Simulation summary

compound, symmetry, system, experimental value, theory, remark, result
BaB2Se4, Cccm, "Br on Se's site, site 8l at 0.25 0.89 0", -, r2SCAN+rVV10 with HSE06 band edges, -, "ZPL energy for hole capture by the 0 charge state 1.99 eV; relaxation energy for hole capture in charge state 0 0.33 eV; avg. phonon energy (h⁺ capture at q = 0) 49 meV; lower limit of the Huang-Rhys parameter for hole capture at q = 0 6.8; classical energy barrier for hole capture by multiphonon emission at charge 0 2.05 eV; E_em (radiative h⁺ capture, initial charge 0) 1.66 eV"
La₂Cu₃Ga(001) surface, "Fmmm, no. 69", "outermost layer CuGa, subsurface 2 Cu", -, DFT-r2SCAN, -, work function 4.0 eV
InGa₃N₄, "P3m1, no. 156", "point defect C_N, 1b position, fractional coordinates 1/3, 2/3, 0.44", -, r2SCAN with HSE06 band edges, further charges may be stable, unpaired electron count at charge 0 1; unpaired electron count at charge -1 0.00
post-perovskite MgGeO3, Cmcm, "(001) surface, ending in O over Ge, from the bulk band edges", -, DFT-HSE06, -, ionization potential 9.2 eV
AlAs, -, point defect As_Al, -, r2SCAN with HSE06 band edges, -, "ZPL energy for hole capture by the 0 charge state 1.08 eV; relaxation energy for hole capture in charge state 0 0.19 eV; avg. phonon energy (h⁺ capture at q = 0) 36 meV; lower limit of the Huang-Rhys parameter for hole capture at q = 0 5.4; classical energy barrier for hole capture by multiphonon emission at charge 0 1.02 eV; E_em (radiative h⁺ capture, initial charge 0) 0.89 eV"
MgZnO₂(102) surface, "I-42d, no. 122", "outermost layer MgZnO₂, subsurface MgZnO₂, from the bulk band edges", -, DFT-r2SCAN, -, ionization potential 6.0 eV
β-Ga₂O₃, -, C_O-Zn_Ga, -, PBE0, the host may rearrange around C_O–Zn_Ga(+5); C_O–Zn_Ga(+5) may not be converged, pairing energy for C_O[+4] + Zn_Ga[+1] ⇌ (C_O-Zn_Ga)[+5] (isolated defects minus complex) 4.12 eV
AlN, "P4₂/mnm, no. 136", point defect Mg_Al, "AlN (P63mc): defect level above the valence band 510 meV (for Mg, acceptor, approximate value, optical and electrical measurements); AlN (wurtzite, P63mc): defect level above the valence band 0.51 eV (for Mg, acceptor)", DFT-HSE06, further charges may be stable, (0/-1) defect level above the top of the valence band 0.72 eV; (0/-1) defect level below the bottom of the conduction band 4.48 eV